Task: estimate the r²SCAN result for monoclinic Na2Pt3O8 [C2/m].
Answer: convex hull distance ΔE_hull 14 meV atom⁻¹, crystal binding energy relative to isolated atoms 4.12 eV/atom, crystallographic density D_x 7.40 g/cm3 and formation energy per atom including spin-orbit coupling -0.918 eV/atom

Task: estimate the r²SCAN+rVV10 result for NaBa2AlP3 [C2/m].
Answer: splitting of the top two valence bands 0.29 eV

Q: What does r²SCAN give for monoclinic RbPa(BO3)2 [C2/c]?
A: The average atomic basin volume of rubidium from Bader analysis is 26.6 Å3, the average atomic basin volume of protactinium from Bader analysis is 16.0 Å3, the average atomic basin volume of boron from Bader analysis is 1.7 Å3 and the average atomic basin volume of oxygen from Bader analysis is 17.6 Å3.

Q: What does r²SCAN shifted to the HSE06 gap give for hexagonal scandium phosphate [P6422]?
A: The n(0) is 1.54, the high-frequency dielectric constant is 2.36, the real refractive index (589 nm) is 1.55, the birefringence Δn at long wavelengths is 0.011, the birefringence at 589 nm is 0.012 and the Abbe number is 49.